Calculated properties

## KNiCoCl6 (P312)
DFT-HSE06 results
sizes of the largest moments within atomic spheres (Ni): 1.69 μB

## Co4As3P (Pm)
DFT-HSE06 results
sizes of the largest moments within atomic spheres (Co): 1.37 μB

## Zn2MnSbO6 (P2_1/m)
DFT-HSE06 results
sizes of the largest moments within atomic spheres (Mn): 3.35 μB

## Li2NiMn2TiO8 (C2/m)
DFT-HSE06 results
sizes of the largest moments within atomic spheres (Mn): 2.66 μB
sizes of the largest moments within atomic spheres (Ni): 1.68 μB

## BiFeTaO6 (P4_2nm)
DFT-HSE06 results
sizes of the largest moments within atomic spheres (Fe): 4.06 μB
sizes of the largest moments within atomic spheres (O): 0.18 μB
sizes of the largest moments within atomic spheres (Bi): 0.10 μB

## Cu2V3(P5TeO20)(PO4) (P1)
DFT-HSE06 results
sizes of the largest moments within atomic spheres (V): 1.54 μB
sizes of the largest moments within atomic spheres (Cu): 0.79 μB

## Ba3Fe2Ge4O14 (C2)
DFT-HSE06 results
sizes of the largest moments within atomic spheres (Fe): 3.98 μB

## NiMn2O8 (P-3)
DFT-HSE06 results
sizes of the largest moments within atomic spheres (Ni): 1.65 μB

## NiGaF6 (R-3)
DFT-HSE06 results
sizes of the largest moments within atomic spheres (Ni): 2.32 μB

## CuNiSe2 (P-1)
DFT-HSE06 results
sizes of the largest moments within atomic spheres (Ni): 1.12 μB

## CaVSeO6 (P-31c)
DFT-HSE06 results
sizes of the largest moments within atomic spheres (V): 0.77 μB

## GaV3O8 (Cm)
DFT-HSE06 results
sizes of the largest moments within atomic spheres (V): 0.81 μB

## NbVF6 (Fm-3m)
DFT-HSE06 results
sizes of the largest moments within atomic spheres (V): 2.22 μB
sizes of the largest moments within atomic spheres (Nb): 0.49 μB

## Eu2ScMoO6 (P2_1/c)
DFT-HSE06 results
sizes of the largest moments within atomic spheres (Eu): 6.37 μB
sizes of the largest moments within atomic spheres (Mo): 1.06 μB

## La2NiSnO6 (R-3)
DFT-HSE06 results
sizes of the largest moments within atomic spheres (Ni): 1.72 μB

## MnSnF4 (P-1)
DFT-HSE06 results
sizes of the largest moments within atomic spheres (Mn): 4.26 μB